First-principles data

* one Pd atom on free-standing monolayer 1H-MoS2 with one Mo vacancy, where it lands, in a periodic sheet of 80 atoms: HSE06+rVV10 on r2SCAN+rVV10 geometries top filled electronic level, measured from the vacuum level on the side where the atom sits -5.76 eV, E_LUMO vs. vacuum level on the side with the atom -4.84 eV